Simulation summary

The (101) facet of YFeB (space group P4/nmm, tetragonal) (12.7 Å film) was studied in HSE06 (remark: doubtful), where its workfunction equals 4.3 eV.